Simulation summary

compound, case, functional, remark, result
Ru(Me-amd)2(CO)₂/NH₃ thermal ALD process for Ru on Ru(0001), "doses: 10 Pa for 2 s then 100 Pa for 10 s, with 5 s purges, Me-amd: N,N'-dimethylacetamidinate", a mean-field microkinetic model on rev-vdW-DF2 (worse than guessing on published processes), "this model missed its lab check; the model has no sink for the precursor's carbon, so any that stays limits growth; self-limited growth, with solid C favoured", net Ru gain per ALD cycle at a substrate temperature of 200 °C 0.18 atoms/nm²; net Ru gain per ALD cycle at a substrate temperature of 300 °C 3.4 atoms/nm²
thermal ALD of RuSi with Ru(CO)₅ as the first precursor and SiH₄ as the co-reactant on the Ru/Si-terminated (110) face of CsCl-structured RuSi, "doses: 10 Pa for 2 s then 100 Pa for 10 s, with 5 s purges", a mean-field microkinetic model on optB88-vdW//rev-vdW-DF2 (worse than guessing on published processes), "this model missed its lab check; growth from the precursor alone may be false; the model has no sink for the precursor's carbon, so any that stays limits growth; unlimited, CVD-like growth from an endless supply of gas, off the film's composition, with solid SiC favoured", net Ru gain per ALD cycle at a substrate temperature of 100 °C 1.5 atoms/nm²; net Si gain per ALD cycle at a substrate temperature of 100 °C 2.3 atoms/nm²